Formula; Space group; System; Method; Remark; Result
Cl6LiRbTe; P312; neutral Li self-interstitial (Li_i), 27-site supercell; DFT-HSE06; doubtful: the run may have ended in a false, metastable or unconverged electronic or spin state; "calculated largest energy gap near the Fermi level 2.996 eV; maximum spin magnetic moment on a single atom 0.191 Bohr magnetons"
Co4Zn; I4/m; (110) slab, 11.8 Å thick film; PBEsol+DMFT; -; "highest long-lived on-site d-electron moment in the paramagnetic (PM) phase 1.585 Bohr magnetons; max. instantaneous d moment 1.837 Bohr magnetons; mass enhancement factor 3.688"
Ag4Ge2Sc3; P31m; neutral vacant Ge site (VGe), 27-site supercell; OFR2; -; average DOS within approximately ±0.4 eV of the Fermi level 0.526 states/eV per atom
Al3Pt2; P-3m1; Pb-for-Pt substitution (PbPt), 1 out of 18; r²SCAN+SOC; -; average DOS within approximately ±0.4 eV of the Fermi level 0.161 states/eV per atom
Ir2Y5; C2/c; (001) slab, 10.6 Å thick film; DFT-PBEsol; -; average DOS within approximately ±0.2 eV of the Fermi level 1.054 states/eV per atom
Cu2InMnSe4; I-42m; Co-for-Mn substitution (CoMn), 1 out of 4; DFT-r2SCAN; -; substitution energy E_sub 1.22 eV
Al2NP; P-4m2; C-for-N substitution (CN), 1 out of 8; DFT-HSE06; doubtful: it includes the strain energy of another functional's geometry; substitution energy E_sub 3.05 eV
AlPd5Zn4; P4/mmm; (110) slab, 4.4 Å thick film; DFT-HSE06; -; calculated band gap Eg 0.00 eV
OZn2Zr3; P4132; -; DFT-PBEsol; -; lowest Γ-point phonon frequency excluding acoustic modes (imaginary reported as negative) 97.89 cm^-1
LiRhS2; P-3m1; -; DFT-PBEsol; -; "polycrystalline shear modulus in the Voigt-Reuss-Hill approximation 41.10 GPa; modulus of elasticity (Hill average) 104.3 GPa; C11 176.4 GPa; C12 62.80 GPa; C13 41.24 GPa; C33 86.15 GPa"
Cd2Se3TeZn2; Pm; P-for-Se substitution (PSe) (site 5 of 6), 1 out of 12; r²SCAN+D3(BJ)-ATM; doubtful: the moment doesn't fit the electron count, so bands are partly filled on this k-mesh; "net spin magnetic moment per cell 0.556 Bohr magnetons; maximum spin magnetic moment on a single atom 0.155 Bohr magnetons"
H6LiNaO12Si4; Cc; -; DFT-r2SCAN; -; "relative permittivity εr (electronic contribution, averaged over directions) 2.323; isotropically averaged refractive index n(λ → ∞) 1.524"
Al2TiV; P4/mmm; (110) slab, 3.8 Å thick film; PBEsol+SOC; -; vacuum work function 4.16 eV
Ag2AsNaO4; I-42m; -; MACE-MPA-0 (machine-learned potential); without LO-TO splitting; highest-frequency Γ mode without LO–TO splitting 726 cm^-1
Fe3Ge; Pm-3n; neutral antisite Fe on the Ge sublattice (FeGe), 32-site supercell; DFT-r2SCAN; -; "mean outward relaxation of the nearest neighbours around the defect -0.018 Å; largest host-atom relaxation distance 0.019 Å"
Cl6Cs2CuMn; I4/mmm; (100) slab, 10.8 Å thick film; r²SCAN+rVV10; -; net magnetization 0.40 μ_B/atom